PET-MAD-S 1.6 (machine-learned potential) predicts that BaSrHgSn [P4/mmm] (2 + 2 superlattice) has a volume of 34 Å³ per atom.

LDA gives gallium phosphide [P4$_2$/mnm] a calculated bandgap energy of 1.0 eV. Experiment gives GaP (zincblende, F-43m) a band gap of 2.27 eV (300 K, indirect).

WC gives TaCoNiAl [F-43m] (1 + 1 superlattice) a density of states within about 0.4 eV of the Fermi energy of 0.883 states/eV per atom.

SevenNet-l3i5 (machine-learned potential) gives Na2NiCuAs2 [P-6m2] an incompressibility of 45 GPa.